Calculated properties

compound  space group  system  theory  remark  result
Ti4RuFe3  I4/mmm  I4/mmm chemical order, 50% hetero-pairs  r²SCAN  -  DOS near EF (about ±0.4 eV) 0.304 states/eV per atom; ΔE vs. P4/mmm order 1.792 meV per atom
MnFeSn  Pnma  -3.6% isotropic strain within the (001) plane  r²SCAN  -  DOS near EF (about ±0.4 eV) 0.583 states/eV per atom; DOS spin polarization near EF -32.70 %; largest single-site spin moment (m_max) 3.201 μB
La4CoBi2  P21/m  -  r²SCAN  -  DOS near EF (about ±0.4 eV) 0.743 states/eV per atom; structural energy difference relative to the I4/mmm form 75.51 meV per atom
CoNiV4Se8  P-1  pressure: 10 GPa  MS-B86bl  -  DOS near EF (about ±0.4 eV) 0.609 states/eV per atom
TiNbRh6In4  Cmmm  -  HISS+SOC  -  DOS near EF (about ±0.4 eV) 0.380 states/eV per atom
Sc4Hf2TlIn  P4/mmm  +1.5% biaxial strain in the (001) plane  LDA  -  DOS near EF (about ±0.4 eV) 1.058 states/eV per atom
GeSi4C2  R3m  +1.5% isotropic strain within the (0001) plane  HSE06  -  DOS near EF (about ±0.4 eV) 0.106 states/eV per atom; average in-plane normal stress (+ tensile, − compressive) 2.878 GPa
Fe3Co6Ni2Pd4  Cm  Cm order with 67% unlike pairs  HSEsol  doubtful: the cells may be in different spin or electronic states, so their differences needn't come from the stated change  DOS near EF (about ±0.4 eV) 0.370 states/eV per atom; DOS spin polarization near EF -43.27 %
V5Pd7  C2/m  -  PBEsol  -  DOS near EF (about ±0.4 eV) 0.990 states/eV per atom
V6MnCo  Cmmm  -0.75% isotropic strain within the (010) plane  PBEsol  -  DOS near EF (about ±0.4 eV) 0.855 states/eV per atom; E_strain 1.930 meV per atom; average in-plane normal stress (+ tensile, − compressive) -3.530 GPa
Sr3NbFe2O9  P-3m1  -  PBEsol  -  DOS near EF (about ±0.4 eV) 0.243 states/eV per atom; DOS spin polarization near EF -36.62 %; VRH shear modulus G 93.20 GPa; Young's modulus (Voigt–Reuss–Hill average) 231.6 GPa; elastic stiffness constant C11 278.8 GPa; elastic stiffness constant C12 89.57 GPa
Hf5TiRh8In2  P2/m  -2.4% isotropic strain within the (100) plane  HSE06  -  DOS near EF (about ±0.4 eV) 0.467 states/eV per atom
Ga4N2PAs  P3m1  P3m1 chemical order, 40% hetero-pairs  PBEsol+D3(BJ)  -  DOS near EF (about ±0.4 eV) 0.084 states/eV per atom
Mn2Au5  C2/m  spins ferromagnetic  TPSS  -  DOS near EF (about ±0.4 eV) 0.326 states/eV per atom; DOS spin polarization near EF -11.37 %; largest single-site spin moment (m_max) 4.168 μB
VSnS3Se  P3m1  -  r²SCAN+D3(BJ)  -  DOS near EF (about ±0.4 eV) 0.308 states/eV per atom; DOS spin polarization near EF 34.29 %; largest single-site spin moment (m_max) 1.342 μB
PdPtBi2O8  P2/m  +0.5% isotropic strain within the (100) plane  PBEsol  -  DOS near EF (about ±0.4 eV) 0.404 states/eV per atom; E_strain 0.372 meV per atom; average in-plane normal stress (+ tensile, − compressive) 0.925 GPa
SrAuIn  Pnma  +1.5% isotropic strain within the (001) plane  MS-PBEl  -  DOS near EF (about ±0.4 eV) 0.492 states/eV per atom
In3Ga4NAs6  R3m  -  vdW-DF-C09  -  DOS near EF (about ±0.4 eV) 0.098 states/eV per atom
In4SiS3  Fmmm  -  r²SCAN+D4  -  DOS near EF (about ±0.4 eV) 0.233 states/eV per atom
HfCo4Ge6  I-42m  uniaxial [110] strain of +1%, laterally clamped  PBEsol  -  DOS near EF (about ±0.4 eV) 0.529 states/eV per atom; E_strain 0.788 meV per atom; uniaxial stress σ (positive in tension) 2.022 GPa
Sr2NiO4  I4/mmm  antiferromagnetic order between adjacent (110) planes  r²SCAN  -  DOS near EF (about ±0.4 eV) 0.941 states/eV per atom; largest single-site spin moment (m_max) 0.000 μB
HoPo  I4/mmm  +3% isotropic strain within the (001) plane  MS-PBEl  -  DOS near EF (about ±0.4 eV) 1.033 states/eV per atom; largest single-site spin moment (m_max) 3.365 μB
MnGe4  Fmmm  -  PBEsol+SOC  -  DOS near EF (about ±0.4 eV) 0.567 states/eV per atom; largest single-site spin moment (m_max) 0.951 μB; largest single-atom μ_orb (magnitude) 0.028 μB
Hf4CP  I41md  -  HSE06  -  DOS near EF (about ±0.4 eV) 0.365 states/eV per atom